* BTe (space group R-3m), at 300 K: r²SCAN+rVV10 median phonon MFP for thermal transport 150 nm, median speed of heat-carrying phonons 2.5 km s⁻¹, κ-weighted median phonon relaxation time 50 ps